Computed values

Formula & Symmetry & Case & Theory & Ionization energy [eV] \\
\hline
InGa2Al2Sb5 & Cm & (010) surface, 4.4 Å film & DFT (r2SCAN) & 5.17 \\
CuAsSe₂ (100) surface & No. 33 & film 3.8 angstroms in thickness & DFT (r2SCAN) & 5.20 \\
AuO (gold oxide) & No. 88 & (110) facet, film 7.2 angstroms in thickness & hybrid DFT (HSE06) & 6.45 \\
MgZn2S2Se & Imm2 & (100) surface, 7.8 Å film & DFT (r2SCAN) & 6.25 \\
AgCd2GaSe4 & I-42m & (100) surface, 9.0 Å film & DFT-LDA & 5.79 \\
Sr2CeO4 & Pbam & (100) surface, 15.2 Å film & hybrid DFT (HSE06) & 5.85 \\
baryte (BaSO₄) & - & (100) facet, film 13.3 angstroms in thickness & DFT-LDA & 5.49 \\
ZrHfS₂Se₂ & No. 12 & 2D slab, 5 layers thick & HSE03 & 6.35 \\
wolframite-type TaGaO₄ (001) surface & - & film 12.4 angstroms in thickness & DFT (r2SCAN) & 7.18 \\
Ti2TeSe6 & - & Po substituting for Te in a sheet, 1 in 5 & HISS & 6.18 \\
BeTlCl3 & C2/m & (110) surface, 13.5 Å film & HSEsol & 7.72 \\
RhBaO₆I (11-20) surface & No. 149 & film 5.2 angstroms in thickness & DFT (PBEsol) & 5.37 \\